Relaxed structures from a DFT study of these cases:
- MoCl5 adsorbed on a full inhibitor layer of butanal (bound by butanal + H* → C4H9O*; 3.0 per nm²) on hydroxylated monoclinic ZrO2(-111), with 4.5 bridging OH per nm²
- the reaction MoCl5 → MoCl4* + Cl* at a full inhibitor layer of butanal (bound by butanal + H* → C4H9O*; 3.0 per nm²) on hydroxylated monoclinic ZrO2(-111), with 4.5 bridging OH per nm²
- the reaction O-H* + MoCl5 → O-MoCl4* + HCl at a full inhibitor layer of butanal (bound by butanal + H* → C4H9O*; 3.0 per nm²) on hydroxylated monoclinic ZrO2(-111), with 4.5 bridging OH per nm²
- the reaction [C4H8O]H* + MoCl5 → [C4H8O]MoCl4* + HCl at a full inhibitor layer of butanal (bound by butanal + H* → C4H9O*; 3.0 per nm²) on hydroxylated monoclinic ZrO2(-111), with 4.5 bridging OH per nm²
- MoCl5 adsorbed on a full inhibitor layer of butanal (bound by butanal + H* → C4H9O*; 3.0 per nm²), less one molecule per cell, on hydroxylated monoclinic ZrO2(-111), with 4.5 bridging OH per nm²
- the reaction MoCl5 → MoCl4* + Cl* at a full inhibitor layer of butanal (bound by butanal + H* → C4H9O*; 3.0 per nm²), less one molecule per cell, on hydroxylated monoclinic ZrO2(-111), with 4.5 bridging OH per nm²
- the reaction [C4H8O]H* + MoCl5 → [C4H8O]MoCl4* + HCl at a full inhibitor layer of butanal (bound by butanal + H* → C4H9O*; 3.0 per nm²), less one molecule per cell, on hydroxylated monoclinic ZrO2(-111), with 4.5 bridging OH per nm²
- the reaction O-H* + MoCl5 → O-MoCl4* + HCl at a full inhibitor layer of butanal (bound by butanal + H* → C4H9O*; 3.0 per nm²), less one molecule per cell, on hydroxylated monoclinic ZrO2(-111), with 4.5 bridging OH per nm²

They can include metastable forms and reference structures, such as a clean host or a free molecule. Learned potentials proposed many of the starting structures, and made any amorphous part.

A slab (C16Cl5H44MoO82Zr36, net moment 1 μB), relaxed in r2SCAN+rVV10 with the first 45 atoms held:
184
Lattice="11.9703 0 0 -4.9808 11.1149 0 0 0 30" pbc="T T F"
H 0.136 2.003 6.001
H 6.455 5.707 6.001
H 0.808 9.414 6
H 7.439 2.711 6.131
H 1.79 6.416 6.131
H -3.862 10.115 6.135
O -0.314 2.757 6.399
O 6.005 6.461 6.4
O 0.357 10.167 6.4
O 7.946 3.331 6.665
O 2.297 7.037 6.664
O -3.355 10.739 6.665
O 10.665 0.424 7.316
O 5.014 4.129 7.315
O -0.636 7.834 7.316
O 4.149 0.677 7.63
O 8.146 0.699 7.563
Zr 9.684 2.355 7.648
O -1.501 4.382 7.631
O 2.496 4.404 7.561
Zr 4.033 6.059 7.648
O -3.155 8.109 7.562
O 4.819 8.087 7.63
Zr -1.617 9.764 7.648
Zr 3.741 2.632 8.046
Zr -1.91 6.337 8.046
Zr 4.411 10.042 8.046
Zr 6.226 0.108 8.101
Zr 0.575 3.813 8.1
Zr 6.894 7.518 8.101
O 1.751 2.014 8.175
O 8.07 5.719 8.178
O 2.42 9.424 8.178
Zr 0.501 0.4 8.405
Zr 6.821 4.106 8.405
Zr 1.17 7.811 8.405
O 5.89 2.14 8.743
O 0.24 5.845 8.743
O 6.559 9.55 8.743
O -0.659 2.231 9.026
O 5.661 5.936 9.027
O 0.01 9.641 9.027
O 8.57 3.07 9.241
O 2.919 6.775 9.241
O -2.731 10.48 9.241
O 3.789 3.036 9.98
O -1.839 6.734 9.992
O 4.48 10.445 9.979
O 6.667 0.177 10.299
O 1.034 3.897 10.318
O 7.361 7.599 10.31
O 0.251 0.327 10.542
O 6.562 4.027 10.538
O 0.916 7.724 10.543
Zr 5.536 2.039 10.861
Zr -0.091 5.742 10.864
Zr 6.233 9.442 10.851
O 4.234 0.462 11.034
O -1.403 4.167 11.02
O 4.918 7.88 11
Zr -0.269 2.343 11.151
Zr 6.058 6.038 11.152
Zr 2.977 7.266 11.248
Zr 0.402 9.742 11.155
Zr 8.616 3.542 11.252
Zr -2.685 10.96 11.271
O 4.106 5.45 11.448
O -1.552 9.145 11.442
O 9.769 1.73 11.453
Zr 8.418 0.16 11.559
Zr 2.792 3.867 11.592
Zr -2.865 7.573 11.588
O 1.774 1.879 11.917
O 8.151 5.57 11.851
O 2.474 9.284 11.865
O 7.301 1.977 12.027
O 1.668 5.703 12.105
O -3.994 9.405 12.077
O 4.489 2.891 12.437
O 5.2 10.306 12.443
O -1.101 6.585 12.48
O 6.185 6.596 13.135
O -0.176 2.937 13.201
O 0.491 10.233 13.161
O 8.954 3.604 13.431
O 3.372 7.411 13.437
O -2.338 11.088 13.488
O 8.116 0.085 13.664
O 2.48 3.795 13.739
O -3.189 7.478 13.711
O 6.534 3.92 13.994
Zr 7.877 5.456 13.973
Zr 2.196 9.194 14.025
Zr 1.548 1.793 14.06
O 0.227 0.226 14.195
O 0.912 7.577 14.167
Zr 7.659 2.084 14.305
Zr 2.235 5.841 14.315
Zr 4.569 3.325 14.439
Zr -1.084 7.073 14.432
Zr -3.576 9.501 14.358
Zr 5.218 10.756 14.377
O 5.707 1.494 14.544
Zr -1.335 3.502 14.711
Zr 5.112 7.361 14.694
O 6.44 8.947 14.723
Zr -0.591 11.025 14.721
O 4.202 5.362 14.823
O -1.49 9.018 14.8
O 9.738 1.648 14.926
O 0.267 5.158 14.967
O -2.273 5.395 15.017
O 3.986 9.234 15.116
O 3.274 1.772 15.192
O 0.346 2.534 15.739
O 6.752 6.205 15.659
O 1.143 10.08 15.65
H 0.241 5.387 15.919
O 2.429 6.723 16.2
O 7.596 2.656 16.251
H 5.853 4.598 16.389
H 7.212 6.574 16.423
O -3.401 9.983 16.354
H 11.338 0.353 16.451
O 5.513 3.692 16.549
H 1.141 9.703 16.535
O 4.553 7.384 16.909
O -1.308 10.795 16.929
H 5.496 1.141 17.035
H 4.282 8.318 16.953
H -1.84 8.856 17.044
C 0.304 2.813 17.08
H 3.312 0.552 17.152
C 6.617 2.934 17.167
C 3.32 6.612 17.231
C -2.364 9.794 17.222
O -0.847 3.723 17.291
H 3.709 5.593 17.342
Cl -0.509 6.8 17.311
H 1.172 3.411 17.39
H 4.109 11.087 17.413
C 11.187 0.489 17.527
H 9.365 1.695 17.544
C 6.05 1.682 17.8
H 1.407 8.578 17.849
C 9.729 0.728 17.884
H 1.214 1.155 17.865
C 0.206 1.571 17.945
H 7.012 3.598 17.943
H 6.914 1.058 18.046
H 3.372 2.404 17.979
Cl 8.546 5.446 18.01
H 6.543 10.667 17.973
H 3.018 9.269 18.089
H 7.371 8.85 18.341
C 2.278 8.576 18.51
C 2.802 7.147 18.553
Mo -1.306 4.893 18.746
C -2.744 9.884 18.685
H 4.137 3.759 18.77
C 3.925 2.695 18.88
H 1.998 6.489 18.883
H -3.122 10.882 18.924
H 9.581 0.659 18.963
H 0.071 1.861 18.989
H -3.315 7.843 18.973
C 5.201 1.875 19.054
C -3.776 8.83 19.064
H 3.609 7.058 19.288
H -1.834 9.736 19.277
H 4.934 0.878 19.419
Cl 0.836 4.424 19.597
H 3.262 2.574 19.737
H 5.816 2.328 19.839
H 1.482 10.095 19.845
C 1.857 9.07 19.887
Cl 9.758 3.286 20.096
H 1.067 8.436 20.295
Cl -1.431 6.527 20.373
C 7.663 9.016 20.476
H 2.697 9.05 20.586
H 7.152 9.978 20.582
H 6.955 8.228 20.74
H -3.495 8.99 21.206

A slab (C16Cl4H43MoO82Zr36, net moment 1 μB), relaxed in r2SCAN+rVV10 with the first 45 atoms held:
182
Lattice="11.9703 0 0 -4.9808 11.1149 0 0 0 30" pbc="T T F"
H 0.136 2.003 6.001
H 6.455 5.707 6.001
H 0.808 9.414 6
H 7.439 2.711 6.131
H 1.79 6.416 6.131
H -3.862 10.115 6.135
O -0.314 2.757 6.399
O 6.005 6.461 6.4
O 0.357 10.167 6.4
O 7.946 3.331 6.665
O 2.297 7.037 6.664
O -3.355 10.739 6.665
O 10.665 0.424 7.316
O 5.014 4.129 7.315
O -0.636 7.834 7.316
O 4.149 0.677 7.63
O 8.146 0.699 7.563
Zr 9.684 2.355 7.648
O -1.501 4.382 7.631
O 2.496 4.404 7.561
Zr 4.033 6.059 7.648
O -3.155 8.109 7.562
O 4.819 8.087 7.63
Zr -1.617 9.764 7.648
Zr 3.741 2.632 8.046
Zr -1.91 6.337 8.046
Zr 4.411 10.042 8.046
Zr 6.226 0.108 8.101
Zr 0.575 3.813 8.1
Zr 6.894 7.518 8.101
O 1.751 2.014 8.175
O 8.07 5.719 8.178
O 2.42 9.424 8.178
Zr 0.501 0.4 8.405
Zr 6.821 4.106 8.405
Zr 1.17 7.811 8.405
O 5.89 2.14 8.743
O 0.24 5.845 8.743
O 6.559 9.55 8.743
O -0.659 2.231 9.026
O 5.661 5.936 9.027
O 0.01 9.641 9.027
O 8.57 3.07 9.241
O 2.919 6.775 9.241
O -2.731 10.48 9.241
O 3.79 3.031 9.98
O -1.85 6.723 9.991
O 4.48 10.439 9.985
O 6.675 0.179 10.301
O 1.026 3.888 10.323
O 7.355 7.604 10.309
O 0.248 0.321 10.541
O 6.559 4.023 10.536
O 0.916 7.725 10.544
Zr 5.535 2.038 10.863
Zr -0.1 5.743 10.866
Zr 6.234 9.442 10.855
O 4.241 0.456 11.037
O 4.914 7.883 11.019
O -1.397 4.16 11.065
Zr 6.055 6.042 11.143
Zr 0.412 9.739 11.142
Zr -0.271 2.336 11.16
Zr 8.61 3.54 11.248
Zr 2.972 7.257 11.262
Zr -2.679 10.934 11.255
O 9.759 1.733 11.433
O 4.104 5.446 11.435
O -1.546 9.139 11.422
Zr 8.425 0.162 11.569
Zr 2.791 3.88 11.59
Zr -2.869 7.579 11.598
O 8.131 5.573 11.848
O 1.797 1.852 11.886
O 2.491 9.282 11.863
O 7.307 1.981 12.039
O 1.655 5.701 12.09
O -3.994 9.407 12.088
O 4.484 2.885 12.437
O -1.127 6.601 12.468
O 5.23 10.333 12.461
O 6.148 6.597 13.134
O 0.514 10.225 13.143
O -0.176 2.788 13.242
O 8.977 3.627 13.436
O 3.314 7.384 13.459
O -2.33 11.055 13.476
O 8.133 0.089 13.68
O 2.443 3.761 13.715
O -3.208 7.482 13.714
Zr 1.591 1.746 13.975
O 6.531 3.906 13.97
Zr 7.826 5.471 13.964
Zr 2.204 9.178 14.016
O 0.888 7.59 14.205
O 0.267 0.209 14.321
Zr 7.683 2.084 14.322
Zr 4.561 3.338 14.433
Zr 2.062 5.795 14.368
Zr -1.093 7.004 14.44
Zr -3.562 9.477 14.429
Zr 5.241 10.754 14.398
O 5.735 1.492 14.575
Zr -1.347 3.606 14.688
Zr 5.054 7.33 14.693
Zr -0.559 11.011 14.685
O 0.116 5.134 14.75
O 4.132 5.34 14.819
O 6.441 8.92 14.758
O -1.484 8.999 14.833
O 9.794 1.655 14.953
O -2.396 5.434 15.062
O 3.982 9.222 15.12
O 3.283 1.767 15.163
O 6.676 6.165 15.665
O 1.158 10.068 15.657
O 0.562 2.46 15.967
O 7.628 2.724 16.251
H 5.832 4.655 16.335
O 2.313 6.598 16.267
H 7.148 6.554 16.412
O 5.522 3.738 16.522
H 1.075 9.605 16.496
O -3.362 9.951 16.464
H 11.55 0.327 16.675
O -1.27 10.905 16.834
H 3.289 0.665 16.893
O 4.419 7.36 16.908
H 4.078 8.273 16.88
O -1.58 3.857 17.064
H 5.613 1.203 17.153
C 0.592 2.654 17.186
C 6.654 3.052 17.16
C 3.255 6.499 17.244
H -1.722 8.965 17.174
H 3.719 5.507 17.289
C -2.272 9.898 17.275
Cl -0.764 6.794 17.414
H 9.357 1.458 17.458
H 4.301 10.818 17.512
H 1.078 3.572 17.561
C 11.291 0.484 17.725
H 1.384 8.38 17.843
C 9.785 0.578 17.937
C 6.129 1.827 17.882
H 7.045 3.779 17.88
H 3.421 2.424 17.977
H 7.015 1.266 18.193
C 0.079 1.72 18.201
H 6.703 10.724 18.239
Mo -1.876 4.909 18.36
Cl 8.154 6.157 18.364
H 2.907 9.083 18.399
C 2.731 6.925 18.604
C 2.142 8.331 18.629
H 4.101 3.874 18.678
C -2.515 10.222 18.74
H 2.071 0.125 18.798
H 0.988 1.472 18.772
H -0.481 2.308 18.938
C 3.938 2.813 18.862
H 1.951 6.212 18.885
H 7.684 9.006 18.877
H 9.543 0.609 19.002
C 5.253 2.076 19.108
H -1.535 10.253 19.227
H 3.538 6.83 19.336
C -3.424 9.268 19.496
H 5.034 1.099 19.55
H 3.27 2.718 19.722
H -2.887 8.335 19.675
Cl 8.994 3.48 19.833
H 5.833 2.622 19.86
Cl -0.149 4.895 19.888
C 1.494 8.67 19.964
H 1.072 9.677 19.955
H 0.689 7.967 20.188
H -4.483 10.761 20.665
H 2.216 8.617 20.783
C -3.881 9.86 20.822
H 7.485 9.153 21.391
H -3.025 10.141 21.442

A slab (C12Cl5H36MoO81Zr36, net moment 1 μB), relaxed in r2SCAN+rVV10 with the first 45 atoms held:
171
Lattice="11.9703 0 0 -4.9808 11.1149 0 0 0 27.5" pbc="T T F"
H 0.136 2.003 6.001
H 6.455 5.707 6.001
H 0.808 9.414 6
H 7.439 2.711 6.131
H 1.79 6.416 6.131
H -3.862 10.115 6.135
O -0.314 2.757 6.399
O 6.005 6.461 6.4
O 0.357 10.167 6.4
O 7.946 3.331 6.665
O 2.297 7.037 6.664
O -3.355 10.739 6.665
O 10.665 0.424 7.316
O 5.014 4.129 7.315
O -0.636 7.834 7.316
O 4.149 0.677 7.63
O 8.146 0.699 7.563
Zr 9.684 2.355 7.648
O -1.501 4.382 7.631
O 2.496 4.404 7.561
Zr 4.033 6.059 7.648
O -3.155 8.109 7.562
O 4.819 8.087 7.63
Zr -1.617 9.764 7.647
Zr 3.741 2.632 8.046
Zr -1.91 6.337 8.046
Zr 4.411 10.042 8.046
Zr 6.226 0.108 8.101
Zr 0.575 3.813 8.1
Zr 6.894 7.518 8.101
O 1.751 2.014 8.175
O 8.07 5.719 8.178
O 2.42 9.424 8.178
Zr 0.501 0.4 8.405
Zr 6.821 4.106 8.405
Zr 1.17 7.811 8.405
O 5.89 2.14 8.743
O 0.24 5.845 8.743
O 6.559 9.55 8.743
O -0.659 2.231 9.026
O 5.661 5.936 9.027
O 0.01 9.641 9.027
O 8.57 3.07 9.241
O 2.919 6.775 9.241
O -2.731 10.48 9.241
O 3.784 3.027 9.987
O -1.841 6.718 9.982
O 4.472 10.434 9.985
O 6.67 0.182 10.306
O 1.038 3.888 10.324
O 7.348 7.597 10.302
O 0.252 0.326 10.54
O 6.556 4.019 10.535
O 0.919 7.722 10.546
Zr -0.076 5.729 10.849
Zr 5.532 2.041 10.867
Zr 6.221 9.446 10.854
O 4.239 0.459 11.044
O -1.392 4.163 11.05
O 4.916 7.883 11.038
Zr 6.053 6.031 11.145
Zr -0.268 2.336 11.165
Zr 8.616 3.539 11.249
Zr 0.407 9.743 11.158
Zr 2.97 7.256 11.267
Zr -2.679 10.945 11.259
O 9.758 1.736 11.427
O 4.098 5.447 11.432
O -1.552 9.135 11.422
Zr 8.423 0.167 11.571
Zr 2.793 3.871 11.617
Zr -2.876 7.569 11.56
O 8.138 5.562 11.837
O 1.795 1.855 11.912
O 2.48 9.283 11.876
O 7.306 1.985 12.044
O 1.661 5.698 12.11
O -4 9.402 12.064
O 4.493 2.905 12.449
O -1.109 6.589 12.433
O 5.235 10.364 12.454
O 6.153 6.538 13.14
O -0.186 2.808 13.225
O 0.489 10.222 13.163
O 8.971 3.633 13.448
O 3.329 7.4 13.467
O -2.351 11.037 13.483
O 8.117 0.079 13.676
O -3.207 7.445 13.66
O 2.446 3.764 13.764
Zr 1.569 1.737 14.026
O 6.535 3.899 14.026
Zr 7.848 5.455 13.97
Zr 2.201 9.203 14.033
O 0.912 7.595 14.229
Zr 7.666 2.072 14.319
Zr -3.569 9.43 14.342
O 0.273 0.211 14.397
Zr 2.111 5.825 14.396
Zr -1.066 6.986 14.363
Zr 5.237 10.756 14.407
O 5.712 1.462 14.548
Zr 4.556 3.31 14.459
O 6.417 8.9 14.628
Zr -1.329 3.584 14.71
Zr 5.071 7.328 14.678
Zr -0.594 10.989 14.738
O 0.165 5.161 14.816
O 4.149 5.34 14.835
O -1.472 8.962 14.762
O 9.773 1.646 14.918
O -2.345 5.447 15.081
O 3.983 9.243 15.139
O 3.289 1.725 15.165
O 6.741 6.183 15.695
O 1.122 10.061 15.702
O 0.521 2.704 15.898
H 0.934 3.586 15.881
O 7.538 2.591 16.265
O 2.391 6.681 16.308
H 5.857 4.651 16.364
H 7.193 6.679 16.389
O -3.484 9.477 16.388
H 0.977 9.497 16.469
O 5.513 3.75 16.558
O 4.533 7.391 16.883
H 4.207 8.311 16.861
O -1.521 10.625 16.884
H -1.74 8.632 17.015
H 3.044 0.324 17.231
H 5.347 1.308 17.192
C 6.612 3 17.179
C -2.403 9.484 17.208
H 3.782 5.558 17.328
C 3.354 6.565 17.27
Cl 11.367 0.394 17.399
Cl 9.991 3.462 17.426
H 0.537 7.735 17.494
H -2.965 6.825 17.612
H 7.646 0.529 17.781
C 5.963 1.844 17.918
H 7.08 3.709 17.878
H 2.663 9.084 17.909
Mo 0.071 2.474 18.024
Cl 0.796 4.653 18.125
C 0.733 8.269 18.428
H 7.287 8.492 18.417
H 0.236 9.242 18.402
Cl 2.28 1.9 18.494
C 6.959 0.886 18.555
H 5.287 2.259 18.672
C 8.782 6.959 18.676
C 2.96 7.066 18.657
C 2.233 8.409 18.662
C -2.81 9.498 18.671
H 6.405 0.011 18.909
H -3.307 10.445 18.894
H 8.08 6.171 18.96
C 8.21 8.34 18.984
H 2.343 6.313 19.147
H -2.257 6.775 19.217
H 3.888 7.126 19.231
H 0.27 7.689 19.23
H -1.911 9.439 19.292
H 8.342 2.341 19.396
H 2.402 8.906 19.621
C 7.739 1.49 19.715
H 7.94 8.392 20.042
H 8.421 0.76 20.154
Cl -0.556 2.238 20.187
H 7.065 1.834 20.505

A slab (C12Cl5H36MoO81Zr36, net moment 1 μB), relaxed in r2SCAN+rVV10 with the first 45 atoms held:
171
Lattice="11.9703 0 0 -4.9808 11.1149 0 0 0 27.5" pbc="T T F"
H 0.136 2.003 6.001
H 6.455 5.707 6.001
H 0.808 9.414 6
H 7.439 2.711 6.131
H 1.79 6.416 6.131
H -3.862 10.115 6.135
O -0.314 2.757 6.399
O 6.005 6.461 6.4
O 0.357 10.167 6.4
O 7.946 3.331 6.665
O 2.297 7.037 6.664
O -3.355 10.739 6.665
O 10.665 0.424 7.316
O 5.014 4.129 7.315
O -0.636 7.834 7.316
O 4.149 0.677 7.63
O 8.146 0.699 7.563
Zr 9.684 2.355 7.648
O -1.501 4.382 7.631
O 2.496 4.404 7.561
Zr 4.033 6.059 7.648
O -3.155 8.109 7.562
O 4.819 8.087 7.63
Zr -1.617 9.764 7.647
Zr 3.741 2.632 8.046
Zr -1.91 6.337 8.046
Zr 4.411 10.042 8.046
Zr 6.226 0.108 8.101
Zr 0.575 3.813 8.1
Zr 6.894 7.518 8.101
O 1.751 2.014 8.175
O 8.07 5.719 8.178
O 2.42 9.424 8.178
Zr 0.501 0.4 8.405
Zr 6.821 4.106 8.405
Zr 1.17 7.811 8.405
O 5.89 2.14 8.743
O 0.24 5.845 8.743
O 6.559 9.55 8.743
O -0.659 2.231 9.026
O 5.661 5.936 9.027
O 0.01 9.641 9.027
O 8.57 3.07 9.241
O 2.919 6.775 9.241
O -2.731 10.48 9.241
O 3.796 3.042 9.981
O -1.843 6.728 9.99
O 4.479 10.443 9.98
O 6.677 0.181 10.305
O 1.034 3.898 10.315
O 7.353 7.604 10.312
O 0.246 0.315 10.541
O 6.566 4.03 10.538
O 0.915 7.727 10.544
Zr 5.544 2.046 10.861
Zr -0.094 5.737 10.863
Zr 6.222 9.441 10.851
O 4.245 0.467 11.007
O -1.403 4.169 11.022
O 4.907 7.873 11
Zr -0.259 2.329 11.153
Zr 6.05 6.039 11.152
Zr 0.397 9.747 11.153
Zr 8.623 3.546 11.255
Zr 2.97 7.259 11.263
Zr -2.676 10.979 11.258
O -1.555 9.149 11.43
O 9.767 1.723 11.453
O 4.104 5.451 11.458
Zr 8.421 0.16 11.562
Zr 2.782 3.86 11.599
Zr -2.859 7.571 11.58
O 1.799 1.879 11.889
O 8.138 5.577 11.86
O 2.458 9.285 11.88
O 7.312 1.988 12.045
O 1.656 5.705 12.099
O -3.992 9.4 12.085
O 4.503 2.891 12.439
O 5.155 10.248 12.445
O -1.1 6.622 12.474
O 6.175 6.635 13.146
O -0.167 2.896 13.153
O 0.467 10.231 13.175
O 9.001 3.65 13.439
O -2.287 11.083 13.418
O 3.3 7.399 13.482
O 8.127 0.101 13.684
O 2.456 3.771 13.727
O -3.186 7.479 13.701
O 0.174 0.239 13.945
O 6.552 3.934 13.974
Zr 7.874 5.471 13.985
Zr 2.189 9.219 14.028
Zr 1.553 1.747 14.064
Zr 7.714 2.103 14.306
Zr 2.081 5.785 14.338
O 0.919 7.621 14.338
Zr -3.579 9.524 14.26
Zr 4.592 3.343 14.424
Zr -1.092 7.022 14.449
Zr 5.236 10.78 14.371
O 5.774 1.493 14.612
Zr -1.234 3.598 14.671
O 0.12 5.208 14.707
Zr 5.073 7.353 14.687
Zr -0.614 11.029 14.739
O 4.162 5.374 14.801
O 6.488 8.971 14.834
O 9.811 1.642 14.946
O -1.572 9.028 14.931
O 3.342 1.801 15.136
O -2.356 5.443 15.142
O 3.987 9.222 15.118
O 0.445 2.625 15.722
O 6.692 6.186 15.705
O 1.109 10.065 15.718
O -3.342 10.807 15.931
O 7.735 2.818 16.224
H 0.975 3.249 16.231
H 5.897 4.678 16.353
O 2.211 6.068 16.438
H 7.187 6.637 16.397
H 0.841 9.449 16.41
O 5.599 3.762 16.565
O 4.183 7.263 16.829
H 3.739 8.127 16.867
O -1.299 10.997 17.037
H 5.668 1.314 17.065
C -2.734 10.638 17.131
H 3.721 0.835 17.209
C 6.777 3.093 17.152
H -0.258 0.82 17.262
H 3.896 5.323 17.307
C 3.252 6.212 17.29
Cl -0.473 7.235 17.298
H -2.688 9.581 17.423
H 7.923 0.55 17.46
H 6.692 9.451 17.49
C 6.251 1.834 17.825
H 7.169 3.811 17.89
Cl -1.124 4.069 17.911
H 1.925 1.42 18.047
C 0.073 0.359 18.196
C 1.602 0.383 18.215
C 7.335 0.884 18.321
Cl 8.396 7.238 18.283
C 6.44 10.09 18.341
H 5.35 10.163 18.378
H 5.583 2.128 18.643
C 2.805 6.564 18.701
H 2.235 7.501 18.66
H 1.86 11.107 18.721
Mo -1.769 6.009 18.833
H -0.287 1.005 19.002
H 8.838 2.31 18.958
H 2.096 5.789 19.009
H 1.991 0.072 19.19
H 6.769 9.59 19.257
C 8.255 1.486 19.373
H 4.645 7.447 19.381
H 4.521 5.727 19.685
C 3.95 6.663 19.698
H 8.96 0.744 19.755
H 7.689 1.876 20.223
Cl 8.919 4.897 20.395
Cl -0.438 6.795 20.448
C 3.456 6.948 21.11
H 2.904 7.89 21.148
H 2.785 6.159 21.459
H 4.286 7.018 21.816

A slab (C12Cl5H36MoO81Zr36, net moment 1 μB), relaxed in r2SCAN+rVV10 with the first 45 atoms held:
171
Lattice="11.9703 0 0 -4.9808 11.1149 0 0 0 27.5" pbc="T T F"
H 0.136 2.003 6.001
H 6.455 5.707 6.001
H 0.808 9.414 6
H 7.439 2.711 6.131
H 1.79 6.416 6.131
H -3.862 10.115 6.135
O -0.314 2.757 6.399
O 6.005 6.461 6.4
O 0.357 10.167 6.4
O 7.946 3.331 6.665
O 2.297 7.037 6.664
O -3.355 10.739 6.665
O 10.665 0.424 7.316
O 5.014 4.129 7.315
O -0.636 7.834 7.316
O 4.149 0.677 7.63
O 8.146 0.699 7.563
Zr 9.684 2.355 7.648
O -1.501 4.382 7.631
O 2.496 4.404 7.561
Zr 4.033 6.059 7.648
O -3.155 8.109 7.562
O 4.819 8.087 7.63
Zr -1.617 9.764 7.647
Zr 3.741 2.632 8.046
Zr -1.91 6.337 8.046
Zr 4.411 10.042 8.046
Zr 6.226 0.108 8.101
Zr 0.575 3.813 8.1
Zr 6.894 7.518 8.101
O 1.751 2.014 8.175
O 8.07 5.719 8.178
O 2.42 9.424 8.178
Zr 0.501 0.4 8.405
Zr 6.821 4.106 8.405
Zr 1.17 7.811 8.405
O 5.89 2.14 8.743
O 0.24 5.845 8.743
O 6.559 9.55 8.743
O -0.659 2.231 9.026
O 5.661 5.936 9.027
O 0.01 9.641 9.027
O 8.57 3.07 9.241
O 2.919 6.775 9.241
O -2.731 10.48 9.241
O 3.784 3.027 9.987
O -1.841 6.718 9.983
O 4.472 10.434 9.985
O 6.671 0.182 10.306
O 1.038 3.888 10.324
O 7.348 7.596 10.302
O 0.252 0.326 10.54
O 6.556 4.019 10.535
O 0.918 7.722 10.546
Zr -0.076 5.729 10.849
Zr 5.533 2.041 10.866
Zr 6.222 9.446 10.853
O 4.239 0.459 11.043
O -1.392 4.162 11.049
O 4.916 7.883 11.037
Zr 6.053 6.031 11.146
Zr -0.267 2.336 11.165
Zr 8.616 3.539 11.249
Zr 0.407 9.743 11.158
Zr 2.97 7.257 11.267
Zr -2.679 10.945 11.259
O 9.758 1.736 11.427
O 4.098 5.447 11.432
O -1.552 9.135 11.421
Zr 8.423 0.167 11.571
Zr 2.793 3.871 11.616
Zr -2.876 7.569 11.56
O 8.138 5.562 11.838
O 1.794 1.855 11.913
O 2.48 9.283 11.874
O 7.306 1.986 12.043
O 1.661 5.699 12.11
O -4 9.402 12.065
O 4.494 2.906 12.449
O -1.109 6.589 12.434
O 5.236 10.365 12.453
O 6.153 6.537 13.14
O -0.186 2.807 13.226
O 0.488 10.222 13.163
O 8.972 3.633 13.449
O 3.329 7.4 13.465
O -2.351 11.037 13.483
O 8.117 0.079 13.676
O -3.206 7.445 13.661
O 2.445 3.765 13.763
Zr 1.569 1.738 14.026
O 6.535 3.9 14.026
Zr 7.849 5.456 13.971
Zr 2.201 9.204 14.032
O 0.912 7.595 14.229
Zr 7.666 2.072 14.32
Zr -3.569 9.429 14.343
O 0.273 0.211 14.4
Zr 2.111 5.824 14.394
Zr -1.066 6.986 14.363
Zr 5.238 10.755 14.405
O 5.713 1.463 14.549
Zr 4.557 3.311 14.458
O 6.416 8.9 14.626
Zr -1.329 3.585 14.711
Zr 5.07 7.329 14.678
Zr -0.595 10.99 14.736
O 0.165 5.162 14.817
O 4.149 5.34 14.834
O -1.472 8.962 14.762
O 9.774 1.645 14.918
O -2.345 5.447 15.082
O 3.982 9.243 15.138
O 3.29 1.727 15.164
O 6.742 6.185 15.696
O 1.123 10.061 15.7
O 0.522 2.708 15.903
H 0.934 3.591 15.88
O 7.536 2.591 16.265
O 2.389 6.68 16.308
H 5.859 4.653 16.363
H 7.193 6.685 16.386
O -3.488 9.462 16.391
H 0.976 9.492 16.463
O 5.514 3.752 16.558
O 4.532 7.39 16.882
H 4.207 8.31 16.866
O -1.53 10.628 16.874
H -1.739 8.633 17.023
H 3.035 0.327 17.221
H 5.335 1.315 17.195
C 6.611 3.001 17.18
C -2.406 9.482 17.21
H 3.78 5.556 17.328
C 3.352 6.564 17.269
Cl 11.369 0.394 17.4
Cl 9.993 3.462 17.429
H 0.541 7.735 17.493
H -2.971 6.82 17.655
H 7.63 0.517 17.771
C 5.959 1.847 17.919
H 7.08 3.71 17.879
H 2.668 9.085 17.906
Mo 0.073 2.473 18.027
Cl 0.791 4.655 18.139
C 0.736 8.273 18.425
H 7.292 8.497 18.442
H 0.24 9.247 18.393
C 6.951 0.881 18.55
Cl 2.286 1.909 18.484
H 5.289 2.265 18.677
C 8.792 6.973 18.72
C 2.96 7.067 18.656
C 2.236 8.411 18.659
C -2.808 9.513 18.673
H 6.393 0.012 18.909
H -3.308 10.461 18.885
H 8.097 6.188 19.029
C 8.218 8.357 19.008
H 2.341 6.316 19.148
H 3.888 7.124 19.23
H 0.272 7.696 19.228
H -2.238 6.802 19.251
H -1.906 9.467 19.292
H 8.355 2.324 19.377
H 2.406 8.909 19.617
C 7.745 1.48 19.703
H 8.423 0.743 20.139
H 7.95 8.43 20.066
Cl -0.549 2.22 20.19
H 7.081 1.833 20.497
